{"compound": "Au4Ga3Sb3", "space_group": "P3m1, no. 156", "method": "PET-OMAD-S (machine-learned potential)", "min. optical phonon freq. at Γ (imag. as negative) [cm⁻¹]": 13.92}
{"compound": "PbCdSe2", "space_group": "P3m1", "method": "PET-MAD-S 1.6 (machine-learned potential)", "min. optical phonon freq. at Γ (imag. as negative) [cm⁻¹]": -28.61}
{"compound": "Ti3TaCN", "space_group": "Amm2, no. 38", "method": "MACE-MPA-0 (machine-learned potential)", "min. optical phonon freq. at Γ (imag. as negative) [cm⁻¹]": 77.10}
{"compound": "Co4Pt5Ni", "space_group": "P2/m, no. 10", "method": "EAM (force field)", "min. optical phonon freq. at Γ (imag. as negative) [cm⁻¹]": 47.33}
{"compound": "Ir2CoNiAl4", "space_group": "P4mm, no. 99", "method": "PET-OMat-S (machine-learned potential)", "min. optical phonon freq. at Γ (imag. as negative) [cm⁻¹]": 85.25}
{"compound": "Hf3Zr3VBi2", "space_group": "P-62m, no. 189", "method": "PET-OMat-S (machine-learned potential)", "min. optical phonon freq. at Γ (imag. as negative) [cm⁻¹]": 57.88}
{"compound": "Hf2Mg2C", "space_group": "R-3m, no. 166", "method": "PBEsol", "min. optical phonon freq. at Γ (imag. as negative) [cm⁻¹]": 39.52}
{"compound": "NpO2F2 (neptunyl fluoride)", "space_group": "R-3m, no. 166", "system": "+3% [11-20] uniaxial strain", "method": "rVV10", "min. optical phonon freq. at Γ (imag. as negative) [cm⁻¹]": 88.11}
{"compound": "2H-LiTaS2", "space_group": "P6_3/mmc, no. 194", "method": "optB88-vdW", "min. optical phonon freq. at Γ (imag. as negative) [cm⁻¹]": 48.88}
{"compound": "TaV3Cu4", "space_group": "Pmm2", "method": "PET-OMat-S (machine-learned potential)", "min. optical phonon freq. at Γ (imag. as negative) [cm⁻¹]": 109.8}
{"compound": "Ba2ScAgO4", "space_group": "P4/mmm, no. 123", "method": "PBEsol", "min. optical phonon freq. at Γ (imag. as negative) [cm⁻¹]": 76.48, "direction-averaged optical dielectric constant": 4.915, "long-wavelength refractive index n∞ averaged over polarisation directions": 2.217, "double refraction (ne − no)": 0.091}
{"compound": "ZnPb3O4", "space_group": "Amm2, no. 38", "method": "MACE-MPA-0 (machine-learned potential)", "min. optical phonon freq. at Γ (imag. as negative) [cm⁻¹]": -84.35}
{"compound": "Zr4AlN5", "space_group": "R-3m, no. 166", "method": "MACE-MPA-0 (machine-learned potential)", "min. optical phonon freq. at Γ (imag. as negative) [cm⁻¹]": 85.41}
{"compound": "Na2ScSbSe4", "space_group": "P2/m, no. 10", "method": "PET-OMat-S (machine-learned potential)", "min. optical phonon freq. at Γ (imag. as negative) [cm⁻¹]": 64.97}
{"compound": "Sr2CoAl", "space_group": "R3m, no. 160", "method": "PET-OMat-S (machine-learned potential)", "min. optical phonon freq. at Γ (imag. as negative) [cm⁻¹]": 64.50}
{"compound": "BaSrAg2BiSb", "space_group": "Imm2, no. 44", "method": "SevenNet-0 (machine-learned potential)", "min. optical phonon freq. at Γ (imag. as negative) [cm⁻¹]": 30.82}